DFT results

When a Zn atom (neighbours O at 1.90, 1.93 and 2.11 Å; H at 1.55 Å; nearest metal Zn at 2.55 Å; 1.55 Å from the defect) at an O vacancy with one H 3.5 Å away (charge -1; as H on metal; the missing O was bonded to 1 In and 3 Zn; the metals nearest to the vacant site are Zn at 1.5 Å, Zn at 2.0 Å, Zn at 2.1 Å, In at 2.1 Å and In at 3.5 Å) in indium zinc oxide (amorphous, 1 In per 3 Zn) is calculated with LAK on r²SCAN geometries (remark: such values missed their lab check; a learned potential made the glass; it may ionize in a larger cell; metals trap two of the electrons, and in HSE06 such forms are almost never as stable as charge +1; the sign means little, as η is near 1), the ⁶⁷Zn quadrupole coupling constant (C_Q) is -28.4 MHz and the quadrupolar asymmetry parameter η<sub>Q</sub> is 0.90.
We ran HSE06 on r²SCAN geometries on a Zn atom (bonded to 4 O; 2.64 Å from the defect) at an O vacancy with one H 2.2 Å away (charge -1; as H on metal; the missing O was bonded to 2 Ga and 2 Zn; the metals nearest to the vacant site are Ga at 1.4 Å, Ga at 1.6 Å, Zn at 2.1 Å, Zn at 2.6 Å and Zn at 2.7 Å) in gallium zinc oxide (amorphous, 1 Ga per 1 Zn) (remark: such values missed their lab check; a learned potential made the glass; metals trap two of the electrons) and found that its ⁶⁷Zn quadrupole coupling constant (C_Q) is 36.8 MHz.
When a Zn atom (bonded to 4 O; 3.96 Å from the defect) at an O vacancy holding two H (charge 0; as two H on metals; the missing O was bonded to 2 Ga and 1 Zn; nearest metals Ga at 1.8 Å, Ga at 1.9 Å, Zn at 2.5 Å, Ga at 2.6 Å and Zn at 3.2 Å) in amorphous In-Ga-Zn-O (In:Ga:Zn = 1:3:6) is calculated with HSE06 on r²SCAN geometries (remark: such values missed their lab check; a learned potential made the glass), the ⁶⁷Zn quadrupole coupling constant (C_Q) is -36.8 MHz.
When a Zn atom (bonded to 4 O; 3.64 Å from the defect) at interstitial H (charge -1; as a hydroxyl; nearest metals Ga at 2.3 Å, Ga at 2.3 Å, Zn at 3.0 Å, Ga at 3.0 Å and Ga at 3.1 Å) in amorphous Ga-Zn oxide (Ga:Zn = 5:1) is calculated with HSE06 on r²SCAN geometries (remark: such values missed their lab check; a learned potential made the glass; the structure isn't a minimum in HSE06; metals trap two of the electrons), the ⁶⁷Zn quadrupole coupling constant (C_Q) is 23.3 MHz.